Computed values

Calculations on YNiGe2 in Cmcm with DFT-r2SCAN yield a magnetic moment of 0.00 μB per atom. With DFT-r2SCAN, we obtain for Hf2Be2Tl in P4/mbm a magnetic moment of 0.00 μB per atom. With r²SCAN+rVV10, we obtain for CoAuSn2 in P-3m1 (remark: the magnetic order is undecided) a magnetic moment of 0.00 μB per atom. With DFT-r2SCAN, we obtain for sigma-Ta2Al in P42/mnm a magnetic moment of 0.00 μB per atom. With DFT-r2SCAN, we obtain for BaAuGa in P213 a magnetic moment of 0.00 μB per atom. With DFT-r2SCAN, we obtain for defect chalcopyrite HgIn2Te4 a magnetic moment of 0.00 μB per atom. With r²SCAN+U, we obtain for AlVW2O8 in P2/c (remark: the magnetic order is undecided) a magnetic moment of 0.00 μB per atom. Calculations on Sr7Hf(BO3)6 in R-3 with DFT-HSE06 yield a magnetic moment of 0.00 μB per atom. Calculations on YCoNi in Imma with DFT-r2SCAN yield a magnetic moment of 0.00 μB per atom. With DFT-r2SCAN, we obtain for GdRhIn5 in P4/mmm a magnetic moment of 0.00 μB per atom. Calculations on FeIn2 in P4/mmm with DFT-r2SCAN yield a magnetic moment of 0.00 μB per atom. With r²SCANh, we obtain for TbCoO3 in Pnma (remark: 4f moments left out) a magnetic moment of 0.00 μB per atom. Calculations on LiRh3Zn4 in I4/mmm with DFT-r2SCAN yield a magnetic moment of 0.00 μB per atom. Calculations on MnZr(BO3)2 in R-3 with r²SCAN+U yield a magnetic moment of 0.00 μB per atom. With r²SCAN+rVV10, we obtain for Li2Ga7 in Cm a magnetic moment of 0.00 μB per atom. Calculations on Bi2Mo3O12 in P2_1/c with DFT-r2SCAN yield a magnetic moment of 0.00 μB per atom. With DFT-r2SCAN, we obtain for Ni5GeSi in P4/mmm a magnetic moment of 0.00 μB per atom. With HSEsol, we obtain for PbSn3Te4 in Pm-3m a magnetic moment of 0.00 μB per atom. With DFT-PBEsol, we obtain for Sc6GaS4 in Cmcm a magnetic moment of 0.00 μB per atom. Calculations on KInTe2 in I-42d with r²SCAN+rVV10 yield a magnetic moment of 0.00 μB per atom. Calculations on Zn3SeS2 in Cc with r²SCAN+rVV10 yield a magnetic moment of 0.00 μB per atom. Calculations on PbCd2Cl6 in P-31m with DFT-r2SCAN yield a magnetic moment of 0.00 μB per atom. Calculations on LaAl5 in P6/mmm with r²SCAN+rVV10 yield a magnetic moment of 0.00 μB per atom. Calculations on Zn2SnGeN4 in Pmn21 with r²SCAN+rVV10 yield a magnetic moment of 0.00 μB per atom. With DFT-r2SCAN, we obtain for ScAu in Pm-3m a magnetic moment of 0.00 μB per atom. With DFT-r2SCAN, we obtain for La2MgO4 in Cmce a magnetic moment of 0.00 μB per atom. With r²SCAN+rVV10, we obtain for ordered Ag2Te0.5S2.5 in Cm a magnetic moment of 0.00 μB per atom. Calculations on ScNi4In in F-43m with DFT-r2SCAN yield a magnetic moment of 0.00 μB per atom. Calculations on CaAl4 in I4/mmm with r²SCAN+rVV10 yield a magnetic moment of 0.00 μB per atom. Calculations on ScZr2Sn in Cmcm with DFT-r2SCAN yield a magnetic moment of 0.00 μB per atom. Calculations on PrNiSi2 in Cmcm with DFT-r2SCAN (remark: 4f moments left out) yield a magnetic moment of 0.00 μB per atom. With DFT-HSE06, we obtain for Na2UO2(BO3) in Cmcm a magnetic moment of 0.00 μB per atom.